DFT results

Ca$_{3}$Au$_{4}$Ge$_{2}$ (C2/m, monoclinic) was studied in PBEsol, where its bulk modulus equals 69 GPa.

Ba$_{2}$Cu$_{3}$O$_{5}$ (Immm, orthorhombic) was studied in PBEsol, where its bulk modulus equals 115 GPa.

BaSrSH$_{2}$ (C2/m, monoclinic) was studied in PET-MAD-S 1.6 (machine-learned potential), where its bulk modulus equals 41 GPa.

Within PET-MAD-S 1.6+D3(BJ) (machine-learned potential), Lu$_{3}$ScC$_{2}$F$_{4}$ (Cm, monoclinic) is found to have a bulk modulus of 115 GPa.

Within PET-OMat-S+D3(BJ) (machine-learned potential), Ti2PtS4Se2 (Cm) is found to have a bulk modulus of 43 GPa.

Within PET-MAD-S 1.6+D3(BJ) (machine-learned potential), Li$_{4}$V$_{4}$Os$_{4}$SnPb$_{3}$ (P$\bar{4}$3m, cubic) is found to have a bulk modulus of 163 GPa.

Ba$_{3}$WO$_{6}$ (R$\bar{3}$, rhombohedral) was studied in PBEsol, where its bulk modulus equals 89 GPa.

Within r2SCAN, AgIn$_{5}$Se$_{8}$ (P$\bar{4}$2m, tetragonal) is found to have a bulk modulus of 30 GPa.

SrIn2O4 (Fd-3m) was studied in PBEsol, where its bulk modulus equals 125 GPa.

LaIBr (P2$_{1}$/m, monoclinic) was studied in rVV10, where its bulk modulus equals 20 GPa.

HfNbCoSi$_{2}$ (C2/m, monoclinic) was studied in PBEsol, where its bulk modulus equals 197 GPa.

Ba$_{2}$SrCaS$_{4}$ (P2/m, monoclinic) was studied in PET-MAD-S 1.6 (machine-learned potential), where its bulk modulus equals 51 GPa.